Computed values

Re2SbO6 [No. 15] by r²SCAN -> calculated density 9.01 g/cm^3, E_hull (compound itself excluded from the hull) -14 meV atom⁻¹, cohesion energy 5.47 eV per atom, Fermi-level density of states 0.24 per eV per atom
La3Ni4Ge4 [No. 71] by r²SCAN -> calculated density 7.36 g/cm^3, E_hull (compound itself excluded from the hull) -3 meV atom⁻¹, cohesion energy 4.91 eV per atom, Fermi-level density of states 0.76 per eV per atom
PuRh2Si2 [No. 139] by r²SCAN -> calculated density 10.14 g/cm^3, E_hull (compound itself excluded from the hull) -74 meV atom⁻¹, cohesion energy 5.74 eV per atom, Fermi-level density of states 0.52 per eV per atom
K3Ca(BO3)2 [C2/m] by r²SCAN -> calculated density 2.57 g/cm^3, E_hull (compound itself excluded from the hull) 23 meV atom⁻¹, cohesion energy 5.24 eV per atom, Fermi-level density of states 0.37 per eV per atom
L12 TiZn3 [No. 221] by r²SCAN -> calculated density 6.94 g/cm^3, E_hull (compound itself excluded from the hull) 1 meV atom⁻¹, cohesion energy 2.49 eV per atom, Fermi-level density of states 0.62 per eV per atom
Fe2CoB2 [No. 65] by r²SCAN -> calculated density 7.18 g/cm^3, E_hull (compound itself excluded from the hull) 81 meV atom⁻¹, cohesion energy 5.47 eV per atom, Fermi-level density of states 0.62 per eV per atom
beta-Ga2Se3 [No. 9] by r²SCAN -> calculated density 4.95 g/cm^3, E_hull (compound itself excluded from the hull) -21 meV atom⁻¹, cohesion energy 3.36 eV per atom; vs expt.: Ga2Se3 (phase not stated): cohesive energy 3.37 eV per atom (heats of formation)
BaCa2RhO5 [No. 71] by r²SCAN -> calculated density 5.37 g/cm^3, E_hull (compound itself excluded from the hull) 17 meV atom⁻¹, cohesion energy 5.32 eV per atom
SmPtGe [No. 62] by r²SCAN -> calculated density 11.48 g/cm^3, E_hull (compound itself excluded from the hull) 16 meV atom⁻¹, Fermi-level density of states 0.46 per eV per atom
Ag2HgSnTe3S [Cm] by r²SCAN+rVV10 -> calculated density 6.44 g/cm^3, E_hull (compound itself excluded from the hull) 46 meV atom⁻¹, cohesion energy 2.81 eV per atom
Sc2ZrO5 [No. 63] by r²SCAN -> calculated density 4.01 g/cm^3, E_hull (compound itself excluded from the hull) 20 meV atom⁻¹, cohesion energy 7.29 eV per atom
BaAuSn3 [No. 107] by r²SCAN -> calculated density 8.02 g/cm^3, E_hull (compound itself excluded from the hull) -18 meV atom⁻¹, cohesion energy 3.61 eV per atom, Fermi-level density of states 0.23 per eV per atom